Simulation summary

ZrSn3SSe7 (Cm) | r2SCAN+rVV10 | mean bond length between the Zr site and its 6 nearest neighbours: 2.673 angstrom
SnTa2ZrSe8 (P2/m) | r2SCAN+rVV10 | mean bond length between the Zr site and its 6 nearest neighbours: 2.679 angstrom
TiZrSe3Te (Cm) | r2SCAN+rVV10 | mean bond length between the Zr site and its 6 nearest neighbours: 2.712 angstrom
Zr3Se4Te2 (C2/m) | r2SCAN+D3(BJ) | mean bond length between the Zr site and its 6 nearest neighbours: 2.761 angstrom
Pt2ZrTeSe5 (Cm) | PBEsol | mean bond length between the Zr site and its 6 nearest neighbours: 2.733 angstrom
Pt2ZrSSe5 (Cm) | HSE06+D3 | mean bond length between the Zr site and its 6 nearest neighbours: 2.636 angstrom